DFT results

Within RPBE ΔSCF on r²SCAN+rVV10 geometries, a surface Co atom (bonded to 9 Co, and to Cl of the adsorbate; level with the adsorbate-free surface's top heavy atom; one of 8 alike) beside reacted WCl6 (split into Cl4W (on Co) and 2 × Cl (on Co)) on bare (0001)-oriented cobalt surface (coverage 1.19 per nm²) (remark: its lab check passed, but had no case like this; its calibration, in a metal, may not carry over; other products may be lower; about the mean of a spin-split line) is found to have a core-level Co 2p3/2 binding energy (from the Fermi level, calibrated to one measured line) of 778.04 eV.